DFT results

| compound | symmetry | case | method | remark | result |
|---|---|---|---|---|---|
| Co8(TeO4)(SO4)7 | Cmm2, #35 | - | r2SCAN+U | - | largest atomic moment 2.63 μB; magnetisation 0.00 T; lead of parallel spins over the best other order -7 meV per magnetic atom |
| Rb3La2AuS4 | R-3m, #166 | - | r2SCANh | - | volume 32.3 Å³/atom |
| GaVI2Br | Cmcm, #63 | - | r2SCAN+rVV10 | the magnetic order is undecided | net magnetic moment 0.60 μB/atom |
| CaIrSi | Pnma, #62 | - | r²SCAN | - | bulk modulus 125 GPa |
| AgIn3As2S2 | P-4m2, #115 | - | r2SCAN+rVV10 | - | shear modulus 19 GPa; Young's modulus 53 GPa |
| BaZn3Al2 | Cmcm, #63 | - | r²SCAN | - | bulk modulus 56 GPa |
| aluminium oxide | Imma, #74 | - | HSE | - | net magnetic moment 0.00 μB/atom |
| Ti3H5O | P-3m1 | - | r²SCAN | - | shear modulus 39 GPa; Young's modulus 101 GPa |
| PbZn4SnO4 (001) surface | P1, #1 | - | r2SCAN+rVV10 | - | surface energy 0.43 J/m2 |
| Ni8In4MoTe8 | P63/mmc | (0001) surface | r²SCAN | - | adsorption energy of whole CH4 in r2SCAN -0.45 eV |
| CoTi2Ta3O12 | Cmm2 | - | r²SCAN | - | formation energy -2.95 eV/atom |
| Na2Ti9N12 | C2/m, #12 | - | r²SCAN | - | formation energy -1.60 eV/atom |